First-principles data

Crystal	System	Functional	Remark	Result
gas-phase reaction W(OH)5 → W(OH)4 + OH	-	a collision-limit estimate on ωB97M-V//PBE0-D3(BJ)	not checked against measurements	log10 of an upper bound on the high-pressure rate constant in s⁻¹ (200 °C) -25.4; log10 of an upper bound on the high-pressure rate constant in s⁻¹ (300 °C) -17.8; log10 of an upper bound on the high-pressure rate constant in s⁻¹ (400 °C) -12.5
gas-phase reaction ScCl2(NHMe) → ScCl2 + NHMe	-	a collision-limit estimate on ωB97M(2)//PBE0-D3(BJ)	not checked against measurements	log10 of an upper bound on the high-pressure rate constant in s⁻¹ (200 °C) -25.3; log10 of an upper bound on the high-pressure rate constant in s⁻¹ (300 °C) -17.6; log10 of an upper bound on the high-pressure rate constant in s⁻¹ (400 °C) -12.3
gas-phase reaction WCl5(NMe2) → WCl4(NMe2) + Cl	-	a collision-limit estimate on ωB97M(2)//PBE0-D3(BJ)	not checked against measurements	log10 of an upper bound on the high-pressure rate constant in s⁻¹ (200 °C) -7.3; log10 of an upper bound on the high-pressure rate constant in s⁻¹ (300 °C) -3.0; log10 of an upper bound on the high-pressure rate constant in s⁻¹ (400 °C) 0.0
gas-phase reaction SnMe3(dmae) → SnMe3 + dmae	dmae: 2-dimethylaminoethoxo	a collision-limit estimate on r²SCAN-D4//PBE0-D3(BJ)	not checked against measurements	log10 of an upper bound on the high-pressure rate constant in s⁻¹ (200 °C) -13.6; log10 of an upper bound on the high-pressure rate constant in s⁻¹ (300 °C) -7.7; log10 of an upper bound on the high-pressure rate constant in s⁻¹ (400 °C) -3.6
gas-phase reaction ZnH(NEt2) → Zn(NEt2) + H	-	a collision-limit estimate on PBE0-D3(BJ)	not checked against measurements	log10 of an upper bound on the high-pressure rate constant in s⁻¹ (200 °C) -19.5; log10 of an upper bound on the high-pressure rate constant in s⁻¹ (300 °C) -13.1; log10 of an upper bound on the high-pressure rate constant in s⁻¹ (400 °C) -8.7
gas-phase reaction RuF → Ru + F	-	a collision-limit estimate on ωB97M-V//PBE0-D3(BJ)	not checked against measurements; unsure, as CCSD(T) disagrees; spin-orbit coupling is treated only roughly	log10 of an upper bound on the high-pressure rate constant in s⁻¹ (200 °C) -31.8; log10 of an upper bound on the high-pressure rate constant in s⁻¹ (300 °C) -23.5; log10 of an upper bound on the high-pressure rate constant in s⁻¹ (400 °C) -17.7
gas-phase reaction SiFCl3 → SiFCl2 + Cl	-	a collision-limit estimate on r²SCAN-D4//PBE0-D3(BJ)	not checked against measurements	log10 of an upper bound on the high-pressure rate constant in s⁻¹ (200 °C) -32.6; log10 of an upper bound on the high-pressure rate constant in s⁻¹ (300 °C) -23.8; log10 of an upper bound on the high-pressure rate constant in s⁻¹ (400 °C) -17.7
gas-phase reaction ReBr(CO)5 → ReBr(CO)4 + CO	-	a collision-limit estimate on PBE0-D3(BJ)	not checked against measurements	log10 of an upper bound on the high-pressure rate constant in s⁻¹ (200 °C) 3.5; log10 of an upper bound on the high-pressure rate constant in s⁻¹ (300 °C) 6.1; log10 of an upper bound on the high-pressure rate constant in s⁻¹ (400 °C) 7.9
gas-phase reaction Ta(NtBu)(NEt2)3 → Ta(NtBu)(NEt2)2 + NEt2	-	a collision-limit estimate on ωB97M(2)//PBE0-D3(BJ)	not checked against measurements	log10 of an upper bound on the high-pressure rate constant in s⁻¹ (200 °C) -21.7; log10 of an upper bound on the high-pressure rate constant in s⁻¹ (300 °C) -14.2; log10 of an upper bound on the high-pressure rate constant in s⁻¹ (400 °C) -9.0
the gas-phase reaction LaH3 → LaH2 + H	-	a collision-limit estimate on PBE0-D3(BJ)	not checked against measurements	log10 of an upper bound on the high-pressure rate constant in s⁻¹ (200 °C) -14.4; log10 of an upper bound on the high-pressure rate constant in s⁻¹ (300 °C) -9.1; log10 of an upper bound on the high-pressure rate constant in s⁻¹ (400 °C) -5.3
gas-phase reaction Rh(hfac)(CO)2 → Rh(CO)2 + hfac	hfac: hexafluoroacetylacetonato	a collision-limit estimate on CCSD(T)//PBE0-D3(BJ)	not checked against measurements	log10 of an upper bound on the high-pressure rate constant in s⁻¹ (200 °C) -27.2; log10 of an upper bound on the high-pressure rate constant in s⁻¹ (300 °C) -18.6; log10 of an upper bound on the high-pressure rate constant in s⁻¹ (400 °C) -12.6
gas-phase reaction RhCp(CO)2 → RhCp(CO) + CO	-	a collision-limit estimate on CCSD(T)//PBE0-D3(BJ)	not checked against measurements; a ground state's spin is unsure	log10 of an upper bound on the high-pressure rate constant in s⁻¹ (200 °C) -7.0; log10 of an upper bound on the high-pressure rate constant in s⁻¹ (300 °C) -2.6; log10 of an upper bound on the high-pressure rate constant in s⁻¹ (400 °C) 0.4
gas-phase reaction HfEt(NMe2)3 → HfEt(NMe2)2 + NMe2	-	a collision-limit estimate on r²SCAN-D4//PBE0-D3(BJ)	not checked against measurements	log10 of an upper bound on the high-pressure rate constant in s⁻¹ (200 °C) -21.5; log10 of an upper bound on the high-pressure rate constant in s⁻¹ (300 °C) -14.3; log10 of an upper bound on the high-pressure rate constant in s⁻¹ (400 °C) -9.2
gas-phase reaction Si(NHtBu)(NMe2)3 → Si(NMe2)3 + NHtBu	-	a collision-limit estimate on CCSD(T)//PBE0-D3(BJ)	not checked against measurements	log10 of an upper bound on the high-pressure rate constant in s⁻¹ (200 °C) -26.9; log10 of an upper bound on the high-pressure rate constant in s⁻¹ (300 °C) -18.5; log10 of an upper bound on the high-pressure rate constant in s⁻¹ (400 °C) -12.5
gas-phase reaction MoCl5(OMe2) → MoCl5 + Me2O	-	a collision-limit estimate on CCSD(T)//PBE0-D3(BJ)	not checked against measurements	log10 of an upper bound on the high-pressure rate constant in s⁻¹ (200 °C) 10.4; log10 of an upper bound on the high-pressure rate constant in s⁻¹ (300 °C) 11.7; log10 of an upper bound on the high-pressure rate constant in s⁻¹ (400 °C) 12.5
the gas-phase reaction LaCp2(NMe2) → LaCp2 + NMe2	-	a collision-limit estimate on ωB97M-V//PBE0-D3(BJ)	not checked against measurements	log10 of an upper bound on the high-pressure rate constant in s⁻¹ (200 °C) -19.3; log10 of an upper bound on the high-pressure rate constant in s⁻¹ (300 °C) -12.7; log10 of an upper bound on the high-pressure rate constant in s⁻¹ (400 °C) -8.0
gas-phase reaction Mo(EtCp)(CO)2(NO) → Mo(CO)2(NO) + EtCp	-	a collision-limit estimate on ωB97M-V//PBE0-D3(BJ)	not checked against measurements; unsure, as CCSD(T) disagrees	log10 of an upper bound on the high-pressure rate constant in s⁻¹ (200 °C) -33.8; log10 of an upper bound on the high-pressure rate constant in s⁻¹ (300 °C) -24.2; log10 of an upper bound on the high-pressure rate constant in s⁻¹ (400 °C) -17.4
gas-phase reaction ZrCpI3 → ZrCpI2 + I	-	a collision-limit estimate on r²SCAN-D4//PBE0-D3(BJ)	not checked against measurements	log10 of an upper bound on the high-pressure rate constant in s⁻¹ (200 °C) -17.4; log10 of an upper bound on the high-pressure rate constant in s⁻¹ (300 °C) -11.5; log10 of an upper bound on the high-pressure rate constant in s⁻¹ (400 °C) -7.3
the gas-phase reaction BH2(OSiMe3) → BH2 + OSiMe3	-	a collision-limit estimate on ωB97M-V//PBE0-D3(BJ)	not checked against measurements	log10 of an upper bound on the high-pressure rate constant in s⁻¹ (200 °C) -52.1; log10 of an upper bound on the high-pressure rate constant in s⁻¹ (300 °C) -39.7; log10 of an upper bound on the high-pressure rate constant in s⁻¹ (400 °C) -31.1
gas-phase reaction BCl3(NMe3) → BCl3 + NMe3	-	a collision-limit estimate on CCSD(T)//PBE0-D3(BJ)	not checked against measurements	log10 of an upper bound on the high-pressure rate constant in s⁻¹ (200 °C) 4.2; log10 of an upper bound on the high-pressure rate constant in s⁻¹ (300 °C) 6.8; log10 of an upper bound on the high-pressure rate constant in s⁻¹ (400 °C) 8.6
gas-phase reaction Mo(PhEt)2 → Mo(PhEt) + PhEt	PhEt: ethylbenzene	a collision-limit estimate on r²SCAN-D4//PBE0-D3(BJ)	not checked against measurements	log10 of an upper bound on the high-pressure rate constant in s⁻¹ (200 °C) -18.3; log10 of an upper bound on the high-pressure rate constant in s⁻¹ (300 °C) -11.5; log10 of an upper bound on the high-pressure rate constant in s⁻¹ (400 °C) -6.7
gas-phase reaction Cu(dmamp)2 → Cu(dmamp) + dmamp	dmamp: 1-dimethylamino-2-methyl-2-propoxo	a collision-limit estimate on ωB97M-V//PBE0-D3(BJ)	not checked against measurements	log10 of an upper bound on the high-pressure rate constant in s⁻¹ (200 °C) -17.9; log10 of an upper bound on the high-pressure rate constant in s⁻¹ (300 °C) -11.0; log10 of an upper bound on the high-pressure rate constant in s⁻¹ (400 °C) -6.1
the gas-phase reaction ZnH(OH) → ZnH + OH	-	a collision-limit estimate on ωB97M(2)//PBE0-D3(BJ)	not checked against measurements	log10 of an upper bound on the high-pressure rate constant in s⁻¹ (200 °C) -30.8; log10 of an upper bound on the high-pressure rate constant in s⁻¹ (300 °C) -22.4; log10 of an upper bound on the high-pressure rate constant in s⁻¹ (400 °C) -16.6
gas-phase reaction MoBr → Mo + Br	-	a collision-limit estimate on ωB97M-V//PBE0-D3(BJ)	not checked against measurements	log10 of an upper bound on the high-pressure rate constant in s⁻¹ (200 °C) -20.1; log10 of an upper bound on the high-pressure rate constant in s⁻¹ (300 °C) -14.1; log10 of an upper bound on the high-pressure rate constant in s⁻¹ (400 °C) -9.9
the gas-phase reaction Co(MeCp)(chd) → Co(MeCp) + chd	chd: 1,3-cyclohexadiene	a collision-limit estimate on ωB97M-V//PBE0-D3(BJ)	not checked against measurements; unsure, as CCSD(T) disagrees	log10 of an upper bound on the high-pressure rate constant in s⁻¹ (200 °C) -4.3; log10 of an upper bound on the high-pressure rate constant in s⁻¹ (300 °C) 0.1; log10 of an upper bound on the high-pressure rate constant in s⁻¹ (400 °C) 3.1
gas-phase reaction SiMe3(hfac) → SiMe3 + hfac	hfac: hexafluoroacetylacetonato	a collision-limit estimate on CCSD(T)//PBE0-D3(BJ)	not checked against measurements	log10 of an upper bound on the high-pressure rate constant in s⁻¹ (200 °C) -29.3; log10 of an upper bound on the high-pressure rate constant in s⁻¹ (300 °C) -20.6; log10 of an upper bound on the high-pressure rate constant in s⁻¹ (400 °C) -14.5
the gas-phase reaction W(PF3)5 → W(PF3)4 + PF3	-	a collision-limit estimate on r²SCAN-D4//PBE0-D3(BJ)	not checked against measurements	log10 of an upper bound on the high-pressure rate constant in s⁻¹ (200 °C) -3.7; log10 of an upper bound on the high-pressure rate constant in s⁻¹ (300 °C) 0.1; log10 of an upper bound on the high-pressure rate constant in s⁻¹ (400 °C) 2.8
gas-phase reaction ReCp(CO)2(NH3) → ReCp(CO)2 + NH3	-	a collision-limit estimate on r²SCAN-D4//PBE0-D3(BJ)	not checked against measurements	log10 of an upper bound on the high-pressure rate constant in s⁻¹ (200 °C) 0.3; log10 of an upper bound on the high-pressure rate constant in s⁻¹ (300 °C) 3.3; log10 of an upper bound on the high-pressure rate constant in s⁻¹ (400 °C) 5.4
gas-phase reaction SiEt(OMe)3 → Si(OMe)3 + Et	-	a collision-limit estimate on r²SCAN-D4//PBE0-D3(BJ)	not checked against measurements	log10 of an upper bound on the high-pressure rate constant in s⁻¹ (200 °C) -18.9; log10 of an upper bound on the high-pressure rate constant in s⁻¹ (300 °C) -12.1; log10 of an upper bound on the high-pressure rate constant in s⁻¹ (400 °C) -7.3
the gas-phase reaction Ca(mmp)2 → Ca(mmp) + mmp	mmp: 1-methoxy-2-methyl-2-propoxo	a collision-limit estimate on ωB97M-V//PBE0-D3(BJ)	not checked against measurements	log10 of an upper bound on the high-pressure rate constant in s⁻¹ (200 °C) -31.2; log10 of an upper bound on the high-pressure rate constant in s⁻¹ (300 °C) -22.2; log10 of an upper bound on the high-pressure rate constant in s⁻¹ (400 °C) -15.8
gas-phase reaction Sc(SiH3)Cl2 → ScCl2 + SiH3	-	a collision-limit estimate on CCSD(T)//PBE0-D3(BJ)	not checked against measurements	log10 of an upper bound on the high-pressure rate constant in s⁻¹ (200 °C) -8.9; log10 of an upper bound on the high-pressure rate constant in s⁻¹ (300 °C) -4.3; log10 of an upper bound on the high-pressure rate constant in s⁻¹ (400 °C) -1.2
gas-phase reaction [Ti(OEt)4]2 → 2 Ti(OEt)4	-	a collision-limit estimate on r²SCAN-D4//PBE0-D3(BJ)	not checked against measurements	log10 of an upper bound on the high-pressure rate constant in s⁻¹ (200 °C) 10.9; log10 of an upper bound on the high-pressure rate constant in s⁻¹ (300 °C) 12.8